Computed values

compound & method & remark & minimum Bi–Mo distance for defect charge +1 [angstrom] & atomic charge of Bi by Bader partitioning, total charge +1 [e] & spin magnetic moment per supercell, charge state 0 [Bohr magnetons] & minimum Bi–Mo distance for defect charge 0 [angstrom] & atomic charge of Bi by Bader partitioning, total charge 0 [e] & spin magnetic moment per supercell, charge state -1 [Bohr magnetons] \\
\hline
Bi on Te's site in free-standing monolayer 2H-MoTe2 & HSE06 & such sites, shapes and spins missed their lab check & 2.88 & 0.18 & 1 & 2.86 & 0.09 & 0.0 \\